| crystal | symmetry | method | computed smallest direct band-gap energy Eg,dir [eV] |
|---|---|---|---|
| cubic Cs2TiI6 | - | HSE06 | 1.82 |
| Na8(O2)(PO4)2 | C2/m | HSE06 | 4.59 |
| Be1 P1 S4 Tl1 | I-4 | r2SCAN+rVV10 | 2.44 |
| Br3 Cd2 Cl1 | R-3m | HSE06 | 4.09 |